formula & space group & functional & result \\
\hline
LiAgFeBr$_{5}$ & C2/c & r2SCAN+U+rVV10 & maximum sphere-projected spin moment 3.86 μ_B \\
Ba$_{3}$SrIr$_{2}$O$_{9}$ & P$\bar{3}$m1 & DFT-HSE06 & calculated E$_{g}$ 0.00 eV \\
Na$_{3}$Tl$_{5}$ & I4/mmm & DFT-r2SCAN & N(E$_{F}$) 0.45 per eV per atom \\
Hf2Ru3Sb2 & R3m & DFT-r2SCAN & electron effective mass 2.80 m0 \\
CsUOSe$_{2}$ & P2$_{1}$/m & r2SCAN+rVV10 shifted to the HSE06 gap & calculated E$_{onset}$ − E$_{g}$ 0.21 eV; direct optical absorption onset E$_{onset}$ at 10 μm⁻¹ 3.62 eV; direct absorption coefficient at 589 nm 0.00 per μm; ideal PCE at 0.5 μm absorber thickness (direct transitions only) 3.8 % \\
Ag$_{2}$HfF$_{6}$ & P$\bar{6}$2m & GW (G₀W₀@r2SCAN) & calculated E$_{g}$ 5.75 eV \\
Sr2Au2SbAs & P-6m2 & r2SCAN+rVV10 & Fermi-level density of states g(E$_{F}$) in the presence of SOC 0.05 per eV per atom \\
SrAu$_{2}$O$_{4}$ & I4$_{1}$/a & GW (G₀W₀@r2SCAN) & calculated E$_{g}$ 3.32 eV \\
ScFe2CoC & P4/mmm & DFT-r2SCAN & net magnetization 0.30 T; DOS spin polarization at E$_{F}$ -41 % \\
IrZnBa$_{3}$O$_{6}$ & No. 15 & DFT-r2SCAN & electron effective mass 7.00 m0 \\
Ba$_{3}$Ti$_{2}$O$_{7}$ & Fmm2 & DFT-r2SCAN & modulus of rigidity (G) 52.6 GPa; Young's modulus of elasticity 134 GPa; Poisson's ratio (μ) 0.28; crystallographic density D$_{x}$ 5.95 g/cm³; hydrostatic bulk modulus 99.5 GPa; A^U 0.92 \\
MgZr$_{2}$Ga$_{9}$ & P4/mmm & DFT-r2SCAN & Zr 4d PDOS at E$_{F}$ (states/eV/Zr atom) 0.67; Ga 4s PDOS at E$_{F}$ (states/eV/Ga atom) 0.12; Ga 4p PDOS at E$_{F}$ (states/eV/Ga atom) 0.25 \\
CoIr$_{3}$ & Pm$\bar{3}$m & DFT-r2SCAN & CIELAB lightness L* 90; colour parameter a* 0.00; color parameter b* 1; C*$_{ab}$ 1 \\
AlCrO$_{3}$ & R$\bar{3}$ & r2SCAN+U & total magnetic moment per atom 0.00 μB/atom \\
Y$_{2}$IrPt$_{3}$Ge$_{4}$ & P$\bar{4}$m2 & DFT-r2SCAN & Bader partial charge averaged over Y sites 1.82 e; Bader partial charge averaged over Ir sites -0.88 e; Bader partial charge averaged over Pt sites -1.28 e; Bader partial charge averaged over Ge sites 0.27 e \\
Fe2IrPd & Pmmm & DFT-r2SCAN & Bader partial charge averaged over Fe sites 0.72 e; Bader partial charge averaged over Ir sites -0.87 e; Bader partial charge averaged over Pd sites -0.57 e \\